First-principles data

[r²SCAN] RuAl [Pm-3m], free-standing 0.44 nm diameter [111] nanowire, 6 atoms per repeat, as Al3Ru3 (remark: magnetic here, unlike the bulk, perhaps spuriously): mean change in bond length on relaxing from the ideal cut = -1.9 %, largest distance between nuclei across the wire = 2.8 Å
[r²SCAN] dinickel silicide [No. 62], free-standing 0.64 nm diameter [001] nanowire, wire stoichiometry Ni14Si7, 21 atoms in the 1D unit cell: mean change in bond length on relaxing from the ideal cut = -2.6 %, largest distance between nuclei across the wire = 5.1 Å
[r²SCAN] Os [P63/mmc], free-standing 1.65 nm diameter [10-10] nanowire, 72 atoms per repeat: mean change in bond length on relaxing from the ideal cut = -1.1 %, largest distance between nuclei across the wire = 15.6 Å
[r²SCAN] tungsten [No. 229], free-standing 1.27 nm diameter [100] nanowire, 25 atoms per period: mean change in bond length on relaxing from the ideal cut = -1.8 %, largest distance between nuclei across the wire = 12.1 Å
[PBEsol] cobalt aluminide [No. 221], free-standing 0.45 nm diameter [100] nanowire, wire stoichiometry Al2Co2, 4 atoms in the 1D unit cell: mean change in bond length on relaxing from the ideal cut = -2.8 %, largest distance between nuclei across the wire = 2.7 Å
[r²SCAN] niobium metal [No. 229], free-standing 0.57 nm diameter [111] nanowire, 4 atoms per period (remark: magnetic here, unlike the bulk, perhaps spuriously): mean change in bond length on relaxing from the ideal cut = -4.6 %, largest distance between nuclei across the wire = 4.1 Å
[r²SCAN] rhodium metal [No. 225], free-standing 0.96 nm diameter [110] nanowire, 14 atoms per period (remark: magnetic here, unlike the bulk, perhaps spuriously): mean change in bond length on relaxing from the ideal cut = -1.4 %, largest distance between nuclei across the wire = 7.9 Å
[r²SCAN] titanium monosilicide [No. 62], free-standing 0.48 nm diameter [001] nanowire, wire stoichiometry Ti3Si3, 6 atoms in the 1D unit cell (remark: partly reconstructed from the ideal cut; magnetic here, unlike the bulk, perhaps spuriously): mean change in bond length on relaxing from the ideal cut = -1.4 %, largest distance between nuclei across the wire = 3.0 Å